formula, symmetry, system, theory, remark, result, expt.
In4NPAs2, "Cm, no. 8", ε_biax = +0.8% in the (001) plane, PET-OMAD-S (machine-learned potential), -, E_strain 0.921 meV/atom; average in-plane stress (tensile positive) 0.783 GPa, -
ReMoSe4, -, "2D sheet, biaxial strain ε∥ = +1%", LDA, -, average nearest-neighbor distance ⟨dNN⟩ 2.486 Å; thickness t measured between outermost atomic centres 3.534 Å; smallest first-neighbour distance of selenium 2.466 Å; d_max from Se to its first coordination shell 2.564 Å, -
W2AlCuO8, "C2/c, no. 15", -, PBE, doubtful: it includes the strain energy of another functional's geometry, E_form -2.1 eV atom⁻¹, -
germanium(II) selenide (GeSe), -, 2D sheet, PBEsol, -, length of lattice vector a 3.940 Å; b 4.062 Å; average nearest-neighbor distance ⟨dNN⟩ 2.508 Å; thickness t measured between outermost atomic centres 2.649 Å, -
AlSc4N5, "R-3m, no. 166", -, PW91, -, calculated band gap 0.2 eV, -
HfZrN2, P4/mmm, +2% biaxial strain in the (100) plane, PBEsol, -, mean atomic volume 12 Å3/atom, -
gamma-sodium ferrite, -, starting from the P212121 structure, PBEsol, not the ground state, crystal density 3.275 g/cc; average nearest-neighbor distance ⟨dNN⟩ 1.976 Å; length of lattice vector a 5.555 Å; c 7.285 Å; min. NN distance for Fe 1.873 Å, "a = 5.621, c = 7.365 Å (γ, 1273 K, neutron powder diffraction); NaFeO2 (phase not stated): density = 4.05 g/cm³"
bcc columbium, -, -, GFN1-xTB (tight binding), -, bulk modulus B0 99 GPa, "bulk modulus = 170.7 GPa (bcc, 298 K)"
GaScO3, "Pnma, no. 62", "+1.5% strain along the [001] axis, no transverse cell relaxation", PBE, -, calculated band gap 3.9 eV, -
Sn4PtSe10, P-3m1, +2% uniaxial strain along [11-20], r2SCAN+rVV10, -, mean atomic volume 25 Å3/atom, -
ZrSiC2, "Cm, no. 8", -, PBE, -, "length of lattice vector a 27.19 Å; b 3.248 Å; c 5.560 Å; crystal density 4.848 g/cc; average nearest-neighbor distance ⟨dNN⟩ 1.994 Å; ∠(a, c) of the conventional cell 90.18 deg", -
Ga4AlAs5, R3m, -, r2SCAN+rVV10, -, electron band mass 0.05 m_e, -
HfTiSr2O6, "P4/mmm, no. 123", -, PBE, doubtful: it includes the strain energy of another functional's geometry, E_form -3.2 eV atom⁻¹, -
Nb5ZrN6, "P-6m2, no. 187", -, PET-MAD-S 1.6 (machine-learned potential), -, mean atomic volume 11 Å3/atom, -
Sn2TaS6, "P-3m1, no. 164", -, rVV10, -, length of lattice vector a 3.630 Å; c 17.64 Å; crystal density 5.038 g/cc; average nearest-neighbor distance ⟨dNN⟩ 2.576 Å, -
LaCa3Ge8, "P-4m2, no. 115", -, PBE, -, density of states within about 0.4 eV of the Fermi energy 0.338 states/eV per atom, -
NiPdSi2, "Pmn2_1, no. 31", -3% axial strain in the [010] direction, PBE, -, d_max from Ni to its first coordination shell 2.839 Å; average transverse strain 1.007 %, -
Co2InLiO4, "C2/m, no. 12", -, PBEsol, -, density of states within about 0.2 eV of the Fermi energy 0.336 states/eV per atom; near-EF spin polarization -99.77 %; maximum spin magnetic moment on a single atom 2.512 μ_B, -
La2SSe2, "P-6m2, no. 187", -, PBE+D4, without LO-TO splitting, top zone-centre optical mode 326 1/cm, -
lanthanum lutetium oxide (LaLuO3), "P3m1, no. 156", -, WC, -, mean atomic volume 14 Å3/atom, -
Sn7Zr10, "P-31m, no. 162", -, PET-OMat-S (machine-learned potential), -, E_form -0.6 eV atom⁻¹, -
CdMgTe2, P3m1, -, PET-OMAD-S (machine-learned potential), -, E_form -0.6 eV atom⁻¹, -
WSe2, -, "sheet, +2% biaxial strain in its plane", PBEsol, without LO-TO splitting, top zone-centre optical mode 303 1/cm, -
Sn3Si5, "P-43m, no. 215", -, B3LYP, -, calculated band gap 1.7 eV, -